Computed values

crystal, symmetry, system, theory, remark, result
ZrRhAs, "F4̄3m, no. 216", -, DFT-HSE06, -, computed bandgap 1.74 eV
Tl₃InP₂Sb₂, "C2, no. 5", -, PET-OMAD-S (machine-learned potential), -, lowest zone-centre optic mode frequency (negative when imaginary) 30.12 cm-1
MgScZr₂N, "P4/mmm, no. 123", -, r2SCAN+SOC, -, formation energy -0.86 eV/atom
Pb₄MgS₅, "R3̄m, no. 166", -, N12, -, average volume per atom 24.2 Å3/atom
Li₆SbAs, "P6̄m2, no. 187", 1:1 superlattice, DFT-PBEsol, -, K_0 33 GPa
BaCu2TiTe3Se, P1, -, DFT-PBEsol, -, K_0 34 GPa
Y2Pt2Sn, Immm, -, DFT-PBEsol, -, electrical resistivity at 300 K 33.1 μΩ-cm
CoMn₃Ni₄, "P4/mmm, no. 123", uniaxial strain ε = +0.8% along [110], DFT-PBEsol, not the ground state, D(E) averaged from about 0.2 eV below to about 0.2 eV above E_F 1.323 states/eV per atom; spin polarisation near the Fermi level 11.54 %; max. atomic spin moment m_s 1.779 μB; ΔE vs. the undeformed cell 0.388 meV atom⁻¹; applied uniaxial stress (σ > 0 for tension) 1.434 GPa